At the optB86b-vdW level, BiBrCaO2 in Cmcm shows a magnetization M of 0.00 Bohr magnetons per atom. According to vdW-DF3-opt2, Sr3CdCl8 in R-3m has a V/N of 29.3 Å³ per atom. Experiment gives CsMgAsO4·6H2O (F-43m) a density of 2.54 g/cm³ (291.35 K). At the r2SCAN+rVV10 level, cubic struvite analogue CsMgAsO4·6H2O shows a ρ of 2.59 g/cm³, an energy relative to competing phases of -12 meV atom⁻¹ and a crystal binding energy relative to isolated atoms of 3.89 eV/atom. According to r2SCAN+rVV10, Br2I3Na4Tl in C2/m has an E_f of -1.41 eV/atom. According to r2SCAN+U, CoFO2Sr in Pmmm has a maximum atomic magnetic moment μ_max of 2.39 μB, a saturation magnetisation μ_0M_s of 0.00 T and a magnitude of the spin polarization at the Fermi level of 0.0 %. According to r2SCAN+rVV10, CrF6Rb2 in P6_3mc has a ρ of 3.98 g/cm³, an energy relative to competing phases of 7 meV atom⁻¹ and a crystal binding energy relative to isolated atoms of 4.26 eV/atom. According to a study of an altermagnet's splitting in HSE06 (with r2SCAN's k-mesh correction), CuF6Pd2 in P2_1/c (remark: from a coarse k-mesh) has a HSE06-calculated average altermagnetic (AM) splitting of opposite-spin bands of 0.067 eV. According to DFT-r2SCAN, C3Ti2W in P6_3/mmc has a V/N of 10.1 Å³ per atom.